Calculated properties

formula & symmetry & system & theory & result \\
\hline
TmCd & Pm3̄m, No. 221 & - & PW91 & largest local spin magnetic moment μ_spin 1.272 μ_B \\
Mn2Fe2Hg9 & I-43m & - & PBE & largest local spin magnetic moment μ_spin 3.380 μ_B \\
ScAu₂FeO₄ & C2/m, No. 12 & +1% equibiaxial strain in (001) & r2SCAN & largest local spin magnetic moment μ_spin 4.057 μ_B; elastic strain energy 1.590 meV per atom; average in-plane stress (σ_xx + σ_yy)/2 (tensile > 0) 2.207 GPa \\
VHf₂NbO₈ & I4̄, No. 82 & - & PBEsol & largest local spin magnetic moment μ_spin 1.365 μ_B \\